Relaxed structures from a DFT study of As on Ga's site at the P core of the perfect 60° dislocation in GaP (F-43m)

They can include metastable forms and reference structures, such as a clean host or a free molecule. Learned potentials proposed many of the starting structures, and made any amorphous part.

Carriers that the clean core traps (288 Ga and 288 P atoms, charge +1, net moment 1 μB), relaxed in r2SCAN:
576
Lattice="18.2202 -18.9769 -0.8794 21.7806 18.9769 0.4988 0 0 15.4207" pbc="T T T"
P 23.849 -0.41 -0.212
P 22.12 -3.56 0.012
Ga 17.613 -2.761 -0.012
Ga 24.337 -2.753 0.016
P 20.067 -6.717 0.148
Ga 22.284 -5.928 0.133
P 15.458 -3.595 0.065
P 19.856 -16.207 0.186
Ga 15.507 -15.421 0.24
Ga 22.141 -15.407 0.189
P 22.299 -13.034 0.219
Ga 24.568 -12.27 0.246
Ga 17.866 -12.246 0.241
P 17.907 -9.884 0.243
P 24.621 -9.875 0.222
Ga 20.122 -9.084 0.205
P 26.879 -6.644 0.2
Ga 15.631 -5.948 0.196
P 29.165 -3.291 0.182
P 15.655 -13.064 0.297
Ga 13.523 -9.116 0.341
Ga 26.874 -9.066 0.267
P 13.463 -6.783 0.328
Ga 29.132 -5.753 0.263
Ga 11.191 -2.941 0.342
P 10.684 -0.669 0.263
P 11.327 -9.892 0.471
Ga 31.622 -2.632 0.471
Ga 9.104 -6.132 0.577
P 38.902 -0.42 0.627
P 6.883 -6.783 0.683
P 9.1 -3.841 0.696
P 32.25 -0.311 0.703
Ga 34.562 0.426 0.662
Ga 4.985 -2.748 0.833
P 35.064 2.759 0.8
Ga 33.12 6.771 0.916
P 5.536 -0.428 1.025
Ga 7.88 0.315 1.04
Ga 1.183 0.424 0.997
Ga 30.907 3.813 0.961
P 30.896 6.109 1.017
P 8.493 2.642 1.115
P 28.749 3.006 1.117
Ga 28.668 9.879 1.116
P 10.88 5.787 1.234
Ga 26.498 6.807 1.196
P 13.133 9.092 1.245
P 26.462 9.132 1.212
Ga 10.911 3.338 1.269
P 24.337 5.952 1.309
Ga 13.127 6.67 1.3
P 19.875 9.083 1.334
Ga 15.39 9.883 1.312
Ga 22.092 9.888 1.306
P 22.148 12.249 1.333
P 15.451 12.274 1.314
Ga 24.364 13.067 1.291
P 15.625 2.738 1.436
Ga 24.462 3.602 1.37
P 17.696 5.922 1.371
Ga 19.914 6.718 1.363
Ga 17.724 13.038 1.353
P 17.92 15.406 1.41
P 24.538 15.424 1.367
Ga 20.206 16.215 1.415
P 22.313 2.755 1.462
Ga 17.841 3.553 1.456
P 13.868 -0.495 1.56
Ga 16.021 0.383 1.622
P 20.518 -0.417 1.695
P 27.16 -0.336 1.711
Ga 22.69 0.409 1.674
P 18.751 -3.566 1.938
Ga 20.94 -2.764 1.908
P 25.573 -3.508 1.986
Ga 14.348 -2.807 1.983
Ga 27.828 -2.652 2.039
Ga 29.073 0.872 1.965
Ga 18.787 -15.403 2.12
Ga 21.191 -12.24 2.145
P 21.243 -9.869 2.134
Ga 23.482 -9.084 2.138
P 16.741 -6.735 2.125
P 23.447 -6.702 2.075
Ga 18.933 -5.928 2.065
Ga 25.683 -5.892 2.103
P 16.544 -16.235 2.153
P 18.953 -13.039 2.161
Ga 14.599 -12.243 2.232
P 27.996 -9.913 2.213
Ga 16.808 -9.09 2.172
P 30.265 -6.612 2.22
P 12.261 -3.723 2.249
P 14.615 -9.903 2.252
Ga 12.373 -6.043 2.28
Ga 10.226 -9.16 2.422
Ga 32.555 -5.882 2.356
P 32.714 -3.495 2.405
P 10.2 -6.854 2.478
Ga 35.062 -2.751 2.463
Ga 5.843 -5.969 2.636
P 35.576 -0.417 2.576
Ga 37.864 0.401 2.561
P 5.934 -3.63 2.735
Ga 8.144 -2.968 2.666
Ga 31.365 0.693 2.672
Ga 34.102 3.644 2.746
P 34.176 5.973 2.822
P 2.209 -0.397 2.922
Ga 4.498 0.416 2.945
P 31.901 2.965 2.858
P 8.775 -0.703 3
P 5.009 2.754 2.993
Ga 7.358 3.479 3.038
Ga 29.804 6.835 2.968
P 29.773 9.144 3.022
Ga 27.65 3.762 3.066
P 7.464 5.875 3.059
P 27.608 6.073 3.106
Ga 9.747 6.632 3.141
P 12.171 2.619 3.235
P 14.303 5.893 3.249
Ga 23.229 6.739 3.241
P 16.519 9.083 3.247
P 23.185 9.093 3.226
Ga 12.007 9.93 3.153
Ga 25.378 9.911 3.155
P 25.413 12.253 3.202
P 25.571 2.806 3.303
Ga 14.409 3.505 3.324
P 21.037 5.925 3.295
Ga 16.543 6.702 3.286
Ga 18.76 9.871 3.262
P 18.824 12.241 3.277
Ga 21.065 13.043 3.27
P 21.262 15.406 3.332
Ga 23.509 16.24 3.309
Ga 12.622 0.256 3.384
P 18.999 2.753 3.407
Ga 21.187 3.564 3.376
P 17.183 -0.421 3.597
P 23.847 -0.411 3.64
Ga 19.362 0.4 3.588
Ga 25.979 0.482 3.592
Ga 17.618 -2.763 3.847
P 15.467 -3.599 3.928
P 22.118 -3.56 3.864
Ga 24.335 -2.753 3.869
P 19.852 -16.207 4.04
Ga 22.136 -15.403 4.039
P 20.065 -6.717 4
Ga 22.283 -5.928 3.986
P 29.166 -3.291 4.037
Ga 15.507 -15.422 4.092
P 15.654 -13.064 4.145
P 22.296 -13.033 4.072
Ga 24.567 -12.272 4.096
Ga 17.866 -12.248 4.095
P 17.906 -9.885 4.094
P 24.62 -9.876 4.075
Ga 20.121 -9.084 4.058
Ga 26.874 -9.069 4.12
P 26.879 -6.646 4.055
Ga 15.635 -5.951 4.055
Ga 29.132 -5.754 4.117
P 10.666 -0.683 4.139
Ga 13.53 -9.138 4.195
P 13.477 -6.812 4.184
Ga 11.186 -2.952 4.196
P 11.329 -9.899 4.327
Ga 31.623 -2.632 4.326
Ga 9.103 -6.137 4.434
P 6.882 -6.788 4.538
P 38.89 -0.42 4.482
Ga 34.565 0.425 4.516
P 9.095 -3.847 4.553
P 32.251 -0.311 4.557
Ga 4.978 -2.751 4.686
P 35.064 2.759 4.654
Ga 1.165 0.426 4.85
Ga 30.906 3.81 4.816
Ga 33.12 6.765 4.771
P 5.508 -0.429 4.879
Ga 7.847 0.296 4.898
P 30.895 6.105 4.871
P 8.481 2.626 4.973
P 28.749 3.003 4.971
Ga 28.666 9.875 4.971
Ga 10.899 3.314 5.117
P 10.879 5.771 5.09
Ga 26.497 6.805 5.05
P 13.131 9.086 5.1
P 26.46 9.13 5.067
Ga 24.36 13.064 5.145
Ga 24.462 3.601 5.225
P 17.692 5.916 5.226
P 24.336 5.951 5.164
Ga 13.123 6.662 5.154
Ga 19.911 6.714 5.218
P 19.872 9.08 5.189
Ga 15.387 9.879 5.166
Ga 22.089 9.885 5.161
P 22.145 12.247 5.188
P 15.449 12.271 5.169
Ga 17.721 13.036 5.207
P 24.532 15.421 5.222
P 15.617 2.729 5.291
P 22.313 2.754 5.316
Ga 17.835 3.546 5.311
P 17.916 15.405 5.264
Ga 20.201 16.214 5.267
P 13.836 -0.505 5.442
P 20.526 -0.418 5.549
Ga 16 0.371 5.483
Ga 22.695 0.409 5.529
P 27.159 -0.337 5.565
P 18.759 -3.569 5.794
P 25.571 -3.509 5.84
Ga 14.353 -2.811 5.844
Ga 20.946 -2.766 5.764
Ga 29.072 0.869 5.819
P 23.445 -6.703 5.929
Ga 18.937 -5.93 5.92
Ga 27.827 -2.653 5.893
P 16.542 -16.232 6.01
Ga 18.786 -15.403 5.977
P 18.952 -13.039 6.016
Ga 21.19 -12.24 6
P 21.241 -9.869 5.989
Ga 16.811 -9.095 6.027
Ga 23.48 -9.084 5.991
P 16.747 -6.739 5.98
Ga 25.682 -5.893 5.957
Ga 14.603 -12.256 6.086
P 14.623 -9.921 6.105
P 27.996 -9.914 6.066
P 30.265 -6.613 6.075
Ga 12.378 -6.08 6.126
P 12.274 -3.764 6.079
Ga 32.555 -5.883 6.211
Ga 10.225 -9.17 6.278
P 10.198 -6.864 6.334
P 32.714 -3.495 6.261
Ga 35.063 -2.751 6.319
P 35.576 -0.416 6.434
Ga 37.864 0.403 6.422
Ga 5.841 -5.974 6.489
Ga 8.143 -2.975 6.523
Ga 31.365 0.691 6.527
P 5.932 -3.633 6.587
Ga 34.102 3.64 6.601
P 31.9 2.963 6.713
P 34.176 5.968 6.678
P 2.188 -0.397 6.774
Ga 4.463 0.426 6.785
P 5.001 2.758 6.845
Ga 29.803 6.83 6.822
P 8.761 -0.709 6.875
Ga 7.35 3.484 6.885
Ga 27.65 3.759 6.92
P 7.46 5.878 6.912
P 29.771 9.138 6.876
P 27.607 6.069 6.961
Ga 9.744 6.631 6.989
Ga 12.006 9.929 7.006
Ga 25.377 9.909 7.01
P 12.162 2.606 7.105
P 14.299 5.887 7.104
P 21.037 5.924 7.149
Ga 16.541 6.699 7.141
Ga 23.228 6.739 7.096
P 16.516 9.08 7.102
P 23.183 9.092 7.081
Ga 18.758 9.869 7.117
P 18.821 12.239 7.132
P 25.411 12.251 7.057
Ga 21.061 13.042 7.124
P 25.57 2.804 7.157
Ga 14.409 3.499 7.182
Ga 21.188 3.564 7.23
P 21.254 15.405 7.186
Ga 23.497 16.239 7.159
Ga 12.674 0.267 7.325
P 19 2.752 7.26
P 17.196 -0.424 7.444
Ga 19.372 0.399 7.439
Ga 25.98 0.481 7.447
P 23.849 -0.412 7.496
P 22.119 -3.561 7.721
Ga 17.627 -2.765 7.702
Ga 24.336 -2.754 7.725
Ga 22.283 -5.929 7.842
P 15.476 -3.603 7.782
P 19.852 -16.206 7.898
Ga 22.136 -15.404 7.897
P 22.296 -13.033 7.929
P 24.619 -9.875 7.93
Ga 20.121 -9.085 7.914
P 20.066 -6.718 7.857
P 26.878 -6.645 7.909
Ga 15.64 -5.958 7.909
P 29.165 -3.291 7.892
Ga 15.507 -15.421 7.951
P 15.653 -13.063 8.006
Ga 24.566 -12.27 7.951
Ga 17.866 -12.248 7.951
P 17.906 -9.886 7.952
Ga 13.537 -9.16 8.046
Ga 26.873 -9.068 7.973
P 13.491 -6.84 8.027
Ga 29.132 -5.754 7.971
Ga 11.216 -3.09 8.039
P 10.698 -0.808 7.989
P 11.33 -9.904 8.182
Ga 31.623 -2.632 8.181
Ga 9.098 -6.158 8.292
P 38.896 -0.419 8.342
P 6.875 -6.798 8.393
P 9.082 -3.866 8.412
P 32.25 -0.311 8.413
Ga 34.563 0.425 8.373
Ga 4.961 -2.752 8.527
P 35.064 2.758 8.511
Ga 33.12 6.761 8.627
P 5.47 -0.42 8.712
Ga 7.769 0.313 8.73
Ga 1.174 0.426 8.717
Ga 30.906 3.808 8.672
P 30.895 6.103 8.727
P 8.465 2.628 8.824
P 28.748 3.002 8.827
Ga 28.663 9.866 8.825
P 10.875 5.78 8.945
Ga 26.496 6.802 8.905
P 26.457 9.125 8.922
Ga 10.889 3.333 8.974
P 24.335 5.949 9.019
Ga 13.125 6.665 9.008
P 13.131 9.088 8.954
P 19.873 9.082 9.044
Ga 15.388 9.88 9.021
Ga 22.089 9.886 9.016
P 22.142 12.247 9.042
P 15.45 12.272 9.024
Ga 24.357 13.064 8.998
P 15.625 2.733 9.147
Ga 24.462 3.6 9.079
P 17.695 5.92 9.081
Ga 19.914 6.716 9.073
Ga 17.722 13.037 9.063
P 17.918 15.406 9.121
P 24.52 15.422 9.072
Ga 20.204 16.215 9.126
P 22.313 2.753 9.171
Ga 17.843 3.552 9.165
P 13.891 -0.488 9.326
Ga 16.049 0.379 9.338
P 20.526 -0.418 9.405
P 27.159 -0.338 9.421
Ga 22.696 0.408 9.384
Ga 20.947 -2.766 9.62
P 18.759 -3.569 9.653
P 25.572 -3.509 9.696
Ga 14.367 -2.818 9.695
Ga 27.828 -2.653 9.748
Ga 29.072 0.869 9.675
Ga 18.786 -15.403 9.834
P 21.241 -9.869 9.845
Ga 23.481 -9.084 9.847
P 16.746 -6.739 9.839
P 23.446 -6.703 9.785
Ga 18.937 -5.93 9.778
Ga 25.683 -5.893 9.812
P 16.543 -16.232 9.867
P 18.952 -13.039 9.873
Ga 14.601 -12.249 9.949
Ga 21.19 -12.24 9.857
P 27.995 -9.908 9.921
Ga 16.81 -9.094 9.885
P 30.265 -6.611 9.93
P 12.321 -3.837 9.929
P 14.618 -9.911 9.974
Ga 12.407 -6.137 9.979
Ga 10.225 -9.174 10.134
Ga 32.556 -5.882 10.067
P 32.714 -3.494 10.116
P 10.208 -6.869 10.187
Ga 35.063 -2.75 10.175
Ga 5.83 -5.987 10.341
P 35.576 -0.416 10.29
Ga 37.863 0.403 10.279
P 5.888 -3.647 10.434
Ga 8.085 -2.998 10.362
Ga 31.364 0.692 10.383
Ga 34.102 3.641 10.458
P 34.176 5.969 10.535
P 10.762 -0.939 10.639
P 2.214 -0.396 10.639
P 31.9 2.963 10.57
P 8.616 -0.695 10.677
Ga 4.502 0.424 10.667
P 5.007 2.761 10.705
Ga 7.351 3.49 10.742
Ga 29.802 6.829 10.678
P 29.771 9.137 10.732
Ga 27.65 3.759 10.776
P 7.461 5.883 10.768
P 27.607 6.07 10.816
Ga 9.742 6.64 10.847
P 23.181 9.091 10.936
Ga 12.008 9.932 10.861
Ga 25.374 9.905 10.865
P 25.402 12.245 10.911
P 12.165 2.663 10.97
P 25.57 2.805 11.013
Ga 14.429 3.518 11.04
P 14.305 5.901 10.959
P 21.038 5.925 11.005
Ga 16.548 6.707 10.996
Ga 23.229 6.738 10.951
P 16.52 9.086 10.958
Ga 18.761 9.873 10.972
P 18.825 12.243 10.988
Ga 21.066 13.044 10.981
P 21.262 15.408 11.044
Ga 23.508 16.241 11.022
P 19.004 2.754 11.116
Ga 21.191 3.565 11.085
Ga 12.666 0.352 11.163
P 17.205 -0.421 11.309
Ga 19.379 0.402 11.3
Ga 25.98 0.481 11.303
P 23.849 -0.412 11.352
P 15.476 -3.601 11.642
P 22.12 -3.561 11.577
Ga 17.628 -2.764 11.562
Ga 24.337 -2.754 11.581
P 20.067 -6.718 11.714
Ga 22.284 -5.929 11.698
P 29.165 -3.291 11.747
P 19.854 -16.206 11.754
Ga 15.506 -15.42 11.807
Ga 22.138 -15.403 11.757
P 22.297 -13.032 11.785
Ga 24.567 -12.269 11.809
Ga 17.866 -12.247 11.808
P 17.906 -9.885 11.809
P 24.62 -9.874 11.786
Ga 20.121 -9.085 11.771
Ga 26.874 -9.066 11.83
P 26.879 -6.644 11.765
Ga 15.639 -5.955 11.767
Ga 29.132 -5.753 11.827
Ga 11.177 -2.993 11.793
P 15.654 -13.062 11.863
Ga 13.533 -9.142 11.921
P 13.483 -6.817 11.919
P 11.33 -9.901 12.04
Ga 31.623 -2.632 12.037
Ga 9.11 -6.127 12.135
P 6.886 -6.78 12.244
P 9.083 -3.823 12.244
P 38.898 -0.419 12.196
Ga 34.563 0.426 12.229
P 32.25 -0.311 12.269
Ga 4.986 -2.745 12.4
P 35.064 2.759 12.366
Ga 30.906 3.81 12.528
Ga 33.121 6.764 12.484
P 5.567 -0.42 12.582
Ga 7.911 0.349 12.645
Ga 1.177 0.425 12.571
P 30.895 6.105 12.583
P 8.497 2.666 12.683
P 28.748 3.004 12.683
Ga 28.669 9.88 12.681
P 10.879 5.806 12.803
Ga 26.499 6.808 12.761
P 13.134 9.095 12.81
P 26.463 9.133 12.777
Ga 10.914 3.375 12.856
Ga 24.464 3.603 12.935
P 17.697 5.923 12.937
P 24.338 5.952 12.875
Ga 13.133 6.676 12.867
Ga 19.916 6.719 12.928
P 19.875 9.084 12.9
Ga 15.391 9.884 12.877
Ga 22.092 9.888 12.872
P 15.452 12.275 12.879
P 22.147 12.25 12.899
Ga 17.724 13.039 12.919
Ga 24.363 13.068 12.857
P 24.537 15.428 12.934
P 15.628 2.743 13.003
P 22.315 2.756 13.027
Ga 17.847 3.554 13.021
P 17.919 15.407 12.976
Ga 20.206 16.216 12.982
P 13.844 -0.484 13.124
Ga 16.014 0.389 13.176
Ga 22.698 0.41 13.242
P 20.53 -0.417 13.263
P 27.159 -0.337 13.277
P 18.76 -3.568 13.51
Ga 14.338 -2.81 13.537
Ga 20.948 -2.765 13.476
Ga 29.071 0.871 13.532
P 23.447 -6.703 13.641
Ga 18.937 -5.93 13.634
P 25.573 -3.508 13.552
Ga 27.828 -2.652 13.604
P 16.544 -16.233 13.721
Ga 18.787 -15.402 13.689
P 18.953 -13.038 13.728
Ga 21.191 -12.24 13.713
P 21.242 -9.869 13.701
Ga 16.811 -9.092 13.741
Ga 23.482 -9.084 13.704
P 16.747 -6.738 13.696
Ga 25.683 -5.892 13.669
Ga 14.601 -12.249 13.805
P 14.62 -9.911 13.833
P 27.996 -9.904 13.779
P 30.266 -6.609 13.785
Ga 12.364 -6.015 13.834
P 12.23 -3.681 13.775
Ga 32.557 -5.881 13.922
Ga 10.227 -9.155 13.985
P 10.2 -6.845 14.039
P 32.715 -3.494 13.971
Ga 35.064 -2.75 14.03
P 35.576 -0.416 14.144
Ga 37.864 0.402 14.132
Ga 5.846 -5.969 14.199
Ga 8.148 -2.969 14.231
Ga 31.364 0.692 14.239
P 5.938 -3.628 14.299
Ga 34.102 3.642 14.313
P 31.9 2.964 14.425
P 34.176 5.97 14.391
P 2.226 -0.396 14.485
Ga 4.522 0.417 14.512
Ga 29.805 6.838 14.533
P 8.789 -0.706 14.555
P 5.014 2.758 14.559
Ga 7.358 3.493 14.61
Ga 27.651 3.763 14.632
P 7.464 5.886 14.625
P 29.774 9.147 14.587
P 27.609 6.074 14.672
Ga 9.745 6.646 14.711
Ga 12.009 9.934 14.718
Ga 25.38 9.912 14.721
P 12.179 2.636 14.807
P 14.307 5.901 14.816
Ga 23.23 6.741 14.807
P 16.521 9.087 14.813
P 23.186 9.095 14.792
Ga 18.762 9.874 14.828
P 18.826 12.243 14.843
P 25.415 12.254 14.767
Ga 21.067 13.045 14.836
P 25.572 2.807 14.869
Ga 14.419 3.516 14.894
Ga 21.19 3.565 14.941
P 21.039 5.926 14.86
Ga 16.548 6.707 14.852
P 21.264 15.408 14.898
Ga 23.511 16.242 14.877
Ga 12.647 0.277 14.968
P 19.002 2.755 14.972
Ga 19.364 0.401 15.148
P 17.184 -0.418 15.151
Ga 25.981 0.483 15.159
